DFT results

r²SCAN run on Fe5Al8 (space group I-43m), at 600 K finished: median free path of the heat carriers = 1.3 nm, median phonon group velocity (heat-carrying modes) = 2.8 km s⁻¹, τ_median of heat-conducting phonons = 0.58 ps
r2SCAN+rVV10 run on beta-mercury(II) sulfide (space group F-43m) finished: root-mean-square displacement of Hg along one axis at 298 K = 0.210 Å, root-mean-square displacement of S along one axis at 298 K = 0.150 Å